With scalar-relativistic r²SCAN, we obtain for an isolated As⁰–Nb⁰ atom pair (lowest electronic state found, head-on collision, by centre-of-mass energy) (remark: not checked against measurements) a distance of closest approach r$_0$ at E = 1 eV of 1.804 Å, a distance of closest approach r$_0$ at E = 3 eV of 1.737 Å, a distance of closest approach r$_0$ at E = 10 eV of 1.593 Å, a distance of closest approach r$_0$ at E = 30 eV of 1.379 Å, a distance of closest approach r$_0$ at E = 100 eV of 1.109 Å and a distance of closest approach r$_0$ at E = 300 eV of 0.855 Å. With scalar-relativistic LDA, we obtain for an isolated pair of neutral Cu and Rh atoms (lowest electronic state found, head-on collision, by centre-of-mass energy) (remark: not checked against measurements) a distance of closest approach r$_0$ at E = 1 eV of 1.692 Å, a distance of closest approach r$_0$ at E = 3 eV of 1.619 Å, a distance of closest approach r$_0$ at E = 10 eV of 1.468 Å, a distance of closest approach r$_0$ at E = 30 eV of 1.278 Å, a distance of closest approach r$_0$ at E = 100 eV of 1.042 Å and a distance of closest approach r$_0$ at E = 300 eV of 0.820 Å. Calculations on an isolated Fe⁰–Lu⁰ atom pair (lowest electronic state found, head-on collision, by centre-of-mass energy) with scalar-relativistic LDA (remark: not checked against measurements) yield a distance of closest approach r$_0$ at E = 1 eV of 1.555 Å, a distance of closest approach r$_0$ at E = 3 eV of 1.498 Å, a distance of closest approach r$_0$ at E = 10 eV of 1.384 Å, a distance of closest approach r$_0$ at E = 30 eV of 1.229 Å, a distance of closest approach r$_0$ at E = 100 eV of 1.022 Å and a distance of closest approach r$_0$ at E = 300 eV of 0.828 Å. With scalar-relativistic PBE0, we obtain for an isolated He⁰–As⁰ atom pair (lowest electronic state found, head-on collision, by centre-of-mass energy) (remark: not checked against measurements) a distance of closest approach r$_0$ at E = 1000 eV of 0.2316 Å and a distance of closest approach r$_0$ at E = 3000 eV of 0.1318 Å. Calculations on an isolated Pd⁰–Ba⁰ atom pair (lowest electronic state found, head-on collision, by centre-of-mass energy) with scalar-relativistic Hartree-Fock (remark: not checked against measurements) yield a distance of closest approach r$_0$ at E = 1 eV of 2.075 Å, a distance of closest approach r$_0$ at E = 3 eV of 1.936 Å, a distance of closest approach r$_0$ at E = 10 eV of 1.716 Å, a distance of closest approach r$_0$ at E = 30 eV of 1.487 Å, a distance of closest approach r$_0$ at E = 100 eV of 1.221 Å and a distance of closest approach r$_0$ at E = 300 eV of 0.987 Å. Calculations on an isolated Ca⁰–Ag⁰ atom pair (lowest electronic state found, head-on collision, by centre-of-mass energy) with scalar-relativistic LDA (remark: not checked against measurements) yield a distance of closest approach r$_0$ at E = 1000 eV of 0.590 Å and a distance of closest approach r$_0$ at E = 3000 eV of 0.4025 Å. Calculations on an isolated C⁰–Hf⁰ atom pair (lowest electronic state found, head-on collision, by centre-of-mass energy) with scalar-relativistic LDA (remark: not checked against measurements; lacks spin-orbit coupling, which matters here) yield a distance of closest approach r$_0$ at E = 1 eV of 1.336 Å, a distance of closest approach r$_0$ at E = 3 eV of 1.291 Å, a distance of closest approach r$_0$ at E = 10 eV of 1.187 Å, a distance of closest approach r$_0$ at E = 30 eV of 1.035 Å and a distance of closest approach r$_0$ at E = 100 eV of 0.828 Å. With scalar-relativistic PBE0, we obtain for an isolated Ag⁰–Ta⁰ atom pair (lowest electronic state found, head-on collision, by centre-of-mass energy) (remark: not checked against measurements) a distance of closest approach r$_0$ at E = 300 eV of 0.957 Å, a distance of closest approach r$_0$ at E = 1000 eV of 0.726 Å and a distance of closest approach r$_0$ at E = 3000 eV of 0.534 Å. With scalar-relativistic LDA, we obtain for an isolated N⁰–S⁰ atom pair (lowest electronic state found, head-on collision, by centre-of-mass energy) (remark: not checked against measurements) a distance of closest approach r$_0$ at E = 1 eV of 1.137 Å, a distance of closest approach r$_0$ at E = 3 eV of 1.108 Å, a distance of closest approach r$_0$ at E = 10 eV of 1.033 Å, a distance of closest approach r$_0$ at E = 30 eV of 0.912 Å, a distance of closest approach r$_0$ at E = 100 eV of 0.726 Å and a distance of closest approach r$_0$ at E = 300 eV of 0.502 Å. With scalar-relativistic Hartree-Fock, we obtain for an isolated Co⁰–Hg⁰ atom pair (lowest electronic state found, head-on collision, by centre-of-mass energy) (remark: not checked against measurements) a distance of closest approach r$_0$ at E = 3 eV of 2.123 Å, a distance of closest approach r$_0$ at E = 10 eV of 1.756 Å, a distance of closest approach r$_0$ at E = 30 eV of 1.456 Å, a distance of closest approach r$_0$ at E = 100 eV of 1.142 Å, a distance of closest approach r$_0$ at E = 300 eV of 0.887 Å and a distance of closest approach r$_0$ at E = 1000 eV of 0.658 Å. Calculations on an isolated O⁰–Cd⁰ atom pair (lowest electronic state found, head-on collision, by centre-of-mass energy) with scalar-relativistic ωB97M-V (remark: not checked against measurements) yield a distance of closest approach r$_0$ at E = 1 eV of 1.591 Å, a distance of closest approach r$_0$ at E = 3 eV of 1.492 Å, a distance of closest approach r$_0$ at E = 10 eV of 1.322 Å, a distance of closest approach r$_0$ at E = 30 eV of 1.122 Å, a distance of closest approach r$_0$ at E = 100 eV of 0.877 Å and a distance of closest approach r$_0$ at E = 300 eV of 0.663 Å. With scalar-relativistic ωB97M-V, we obtain for an isolated Co⁰–Tl⁰ atom pair (lowest electronic state found, head-on collision, by centre-of-mass energy) (remark: not checked against measurements) a distance of closest approach r$_0$ at E = 300 eV of 0.892 Å, a distance of closest approach r$_0$ at E = 1000 eV of 0.661 Å and a distance of closest approach r$_0$ at E = 3000 eV of 0.4838 Å. With scalar-relativistic PBE0, we obtain for an isolated pair of neutral Be and In atoms (lowest electronic state found, head-on collision, by centre-of-mass energy) (remark: not checked against measurements) a distance of closest approach r$_0$ at E = 1000 eV of 0.3658 Å and a distance of closest approach r$_0$ at E = 3000 eV of 0.2279 Å. Calculations on an isolated Hf⁰–Au⁰ atom pair (lowest electronic state found, head-on collision, by centre-of-mass energy) with scalar-relativistic CCSD(T) (remark: not checked against measurements; lacks spin-orbit coupling, which matters here) yield a distance of closest approach r$_0$ at E = 1 eV of 1.950 Å, a distance of closest approach r$_0$ at E = 3 eV of 1.870 Å, a distance of closest approach r$_0$ at E = 10 eV of 1.704 Å and a distance of closest approach r$_0$ at E = 100 eV of 1.230 Å. With scalar-relativistic Hartree-Fock, we obtain for an isolated H⁰–Fe⁰ atom pair (lowest electronic state found, head-on collision, by centre-of-mass energy) (remark: not checked against measurements) a distance of closest approach r$_0$ at E = 1 eV of 1.217 Å, a distance of closest approach r$_0$ at E = 3 eV of 1.095 Å, a distance of closest approach r$_0$ at E = 10 eV of 0.860 Å, a distance of closest approach r$_0$ at E = 30 eV of 0.632 Å, a distance of closest approach r$_0$ at E = 100 eV of 0.4294 Å and a distance of closest approach r$_0$ at E = 300 eV of 0.2831 Å. With scalar-relativistic ωB97M-V, we obtain for an isolated Te⁰–Hg⁰ atom pair (lowest electronic state found, head-on collision, by centre-of-mass energy) (remark: not checked against measurements) a distance of closest approach r$_0$ at E = 1 eV of 2.200 Å, a distance of closest approach r$_0$ at E = 3 eV of 2.038 Å, a distance of closest approach r$_0$ at E = 10 eV of 1.807 Å, a distance of closest approach r$_0$ at E = 30 eV of 1.564 Å, a distance of closest approach r$_0$ at E = 100 eV of 1.285 Å and a distance of closest approach r$_0$ at E = 300 eV of 1.037 Å. Calculations on an isolated pair of neutral Zr and Rh atoms (lowest electronic state found, head-on collision, by centre-of-mass energy) with scalar-relativistic PBE0 (remark: not checked against measurements) yield a distance of closest approach r$_0$ at E = 1 eV of 1.643 Å, a distance of closest approach r$_0$ at E = 3 eV of 1.596 Å, a distance of closest approach r$_0$ at E = 10 eV of 1.489 Å, a distance of closest approach r$_0$ at E = 30 eV of 1.332 Å, a distance of closest approach r$_0$ at E = 100 eV of 1.114 Å and a distance of closest approach r$_0$ at E = 300 eV of 0.904 Å. Calculations on an isolated pair of neutral I and Lu atoms (lowest electronic state found, head-on collision, by centre-of-mass energy) with scalar-relativistic Hartree-Fock (remark: not checked against measurements) yield a distance of closest approach r$_0$ at E = 1000 eV of 0.741 Å and a distance of closest approach r$_0$ at E = 3000 eV of 0.546 Å. Calculations on an isolated pair of neutral P and Hg atoms (lowest electronic state found, head-on collision, by centre-of-mass energy) with scalar-relativistic PBE0 (remark: not checked against measurements) yield a distance of closest approach r$_0$ at E = 1 eV of 2.076 Å, a distance of closest approach r$_0$ at E = 3 eV of 1.854 Å, a distance of closest approach r$_0$ at E = 10 eV of 1.600 Å, a distance of closest approach r$_0$ at E = 30 eV of 1.348 Å, a distance of closest approach r$_0$ at E = 100 eV of 1.070 Å and a distance of closest approach r$_0$ at E = 300 eV of 0.836 Å. Calculations on an isolated Ni⁰–Ga⁰ atom pair (lowest electronic state found, head-on collision, by centre-of-mass energy) with scalar-relativistic CCSD(T) (remark: not checked against measurements) yield a distance of closest approach r$_0$ at E = 1 eV of 1.701 Å, a distance of closest approach r$_0$ at E = 3 eV of 1.602 Å, a distance of closest approach r$_0$ at E = 10 eV of 1.427 Å, a distance of closest approach r$_0$ at E = 30 eV of 1.226 Å, a distance of closest approach r$_0$ at E = 100 eV of 0.989 Å and a distance of closest approach r$_0$ at E = 300 eV of 0.772 Å. Calculations on an isolated Br⁰–Tc⁰ atom pair (lowest electronic state found, head-on collision, by centre-of-mass energy) with scalar-relativistic r²SCAN (remark: not checked against measurements) yield a distance of closest approach r$_0$ at E = 300 eV of 0.887 Å, a distance of closest approach r$_0$ at E = 1000 eV of 0.636 Å and a distance of closest approach r$_0$ at E = 3000 eV of 0.4586 Å. With scalar-relativistic ωB97M-V, we obtain for an isolated Ge⁰–Bi⁰ atom pair (lowest electronic state found, head-on collision, by centre-of-mass energy) (remark: not checked against measurements; lacks spin-orbit coupling, which matters here) a distance of closest approach r$_0$ at E = 1 eV of 1.941 Å, a distance of closest approach r$_0$ at E = 3 eV of 1.852 Å, a distance of closest approach r$_0$ at E = 10 eV of 1.673 Å, a distance of closest approach r$_0$ at E = 30 eV of 1.449 Å and a distance of closest approach r$_0$ at E = 100 eV of 1.177 Å. Calculations on an isolated pair of neutral As and Kr atoms (lowest electronic state found, head-on collision, by centre-of-mass energy) with scalar-relativistic ωB97M-V (remark: not checked against measurements) yield a distance of closest approach r$_0$ at E = 1 eV of 2.627 Å, a distance of closest approach r$_0$ at E = 3 eV of 2.092 Å, a distance of closest approach r$_0$ at E = 10 eV of 1.710 Å, a distance of closest approach r$_0$ at E = 30 eV of 1.416 Å, a distance of closest approach r$_0$ at E = 100 eV of 1.102 Å and a distance of closest approach r$_0$ at E = 300 eV of 0.837 Å. With scalar-relativistic r²SCAN, we obtain for an isolated pair of neutral Ge and Pd atoms (lowest electronic state found, head-on collision, by centre-of-mass energy) (remark: not checked against measurements) a distance of closest approach r$_0$ at E = 1000 eV of 0.627 Å and a distance of closest approach r$_0$ at E = 3000 eV of 0.454 Å.